Calculated properties

Cd2 Mg2 S3 Se1 (space group P1, No. 1); r2SCAN; V/N 23.9 Å3/atom
MoVS3Te (space group P3m1); LDA; V/N 18.2 Å3/atom